Calculated properties

| formula | symmetry | theory | magnetic moment per atom [Bohr magnetons per atom] |
|---|---|---|---|
| Eu2Co15Ga2 | R-3m | PBE+U | 0.43 |